First-principles data

- rhombohedral V2WC2 in R3m: PET-OMat-S (machine-learned potential) lowest Γ-point phonon frequency excluding acoustic modes (imaginary reported as negative) 114.2 cm⁻¹
- rhombohedral Hf5Si in R32: r²SCAN lowest Γ-point phonon frequency excluding acoustic modes (imaginary reported as negative) 47.31 cm⁻¹